Within r²SCAN ΔSCF on r²SCAN+rVV10 geometries, a Hf atom (bonded to 3 N and 5 C) of intact adsorbed HfCp(NMe2)3 on (1̄11)-oriented monoclinic HfO₂ after surface hydroxylation (2.3 × 10¹⁴ terminal and 2.3 × 10¹⁴ bridging OH groups/cm²) (coverage 0.76 per nm²) (remark: its lab check passed, but had no case like this; less sure for a transition metal in a compound) is found to have a ΔE_B(Hf 4f7/2) relative to the substrate line of -0.10 eV, an initial-state contribution to the substrate-referenced hafnium 4f7/2 binding-energy shift of 0.00 eV and a final-state term of ΔE_B(Hf 4f7/2) relative to the substrate peak of -0.10 eV.
Within HSE06 ΔSCF on r²SCAN+rVV10 geometries, a Hf atom (in Cl3Hf; bonded to 3 Cl, and to 2 O of the surface) of the adsorbed product of the step O-H* + HfCl4 → O-HfCl3* + HCl on amorphous SiO2 with 4.1 OH per nm² (coverage 0.69 per nm²) (remark: not checked against measurements; one small patch, and a learned potential made the glass; the surface is metastable, as it has a lower form; the product may have lower forms; less sure for a transition metal in a compound) is found to have a hafnium 4f7/2 core-electron binding energy shift (ΔCEBE) from Hf bonded to 4 Cl in gaseous HfCl₄ of -1.04 eV.